Simulation summary

monoclinic gadolinium dicarbide [No. 15] | rMS-RPBEl | net moment 2.32 μB/atom
cubic Cr$_5$CuSe$_8$ [No. 216], (001) plane strained biaxially by +2.4% | DFT (PBEsol) | net moment 1.07 μB/atom
monoclinic Ca$_2$O$_8$V$_3$ [No. 12], (001) plane strained biaxially by -0.75% | HSE06 hybrid DFT | net moment 0.23 μB/atom
tetragonal Fe$_2$La$_3$N$_6$ [No. 139], in the unit cell of La$_3$V$_2$N$_6$ | r2SCAN meta-GGA | net moment 0.60 μB/atom
tetragonal Co$_2$Fe$_4$Pd [No. 107] | r2SCAN meta-GGA | net moment 2.14 μB/atom
EuAg2Si2 [I4/mmm], -1.6% biaxial strain in the (110) plane | DFT (PBEsol) | net moment 1.35 μB/atom
tetragonal FeNi$_3$ [No. 139] | HSE06 hybrid DFT | net moment 1.41 μB/atom; vs measured: FeNi3 (Cu3Au type, Pm-3m): saturation moment per atom 1.2 μB (ordered, approximate)
LiVC2O6 [R-3] | WC | net moment 0.20 μB/atom